| Compound | Case | Functional | Remark | Result |
|---|---|---|---|---|
| surface reaction Si2H6_ads → SiH3SiH2_ads + H_ads on Rh(211) with 5.6 × 10¹⁴ cm⁻² of preadsorbed Cl | A = 1.07 nm² | r²SCAN+rVV10//rev-vdW-DF2 | the same calculation in rev-vdW-DF2 missed its lab check on clean surfaces' barriers; an adsorbed state may be short-lived; only a state on top of the layer, and a chemisorbed one may have been missed; it may split as it lands; the saddle has no imaginary mode on a rigid slab; the saddle is mainly another motion than the bond's breaking; the slab's lower magnetic state isn't used | forward activation barrier from the adsorbed reactant 0.06 eV |
| Ru(dmbd)(CO)3* to Ru(CO)3* + dmbd* on ruthenium(10-15) | dmbd: 2,3-dimethylbutadiene | r²SCAN+rVV10//rev-vdW-DF2 | the same calculation in rev-vdW-DF2 missed its lab check; it probably has a faster way to split; DFT didn't follow the whole path | forward activation barrier from the adsorbed reactant 0.55 eV; transition-state energy referenced to the vapor-phase reactant -5.05 eV |